At the DD-PBE0 on HSE06 geometries level, Be on Al's site next to a vacancy of Al in wurtzite AlN [P63mc] (charge -1, spin 3/2, about Cs symmetry, nucleus: Al with 4 N at 1.87 to 1.91 Å, 1.87 Å from the atom with the most spin, mean of 2 alike) (remark: a state with opposed spins is lower; the ground state is unsure; the sign means little, as η is near 1) shows a quadrupole coupling constant C_Q(²⁷Al) of 4.67 MHz.
At the DD-PBE0 on HSE06 geometries level, the N-F pair (N_O–F_O) in theta-aluminium oxide (charge +1, spin 1/2, on the O site with 3 Al at a mean 1.83 Å and the O site with 3 Al at a mean 1.79 Å, about C1 symmetry, nucleus: Al with 3 O at 1.75 to 1.79 Å and 1 N at 1.84 Å, 1.84 Å from the atom with the most spin) shows a quadrupole coupling constant C_Q(²⁷Al) of 5.24 MHz and a ∫(ρ↑ − ρ↓) dV over the atom's Voronoi cell of 0.003 electrons.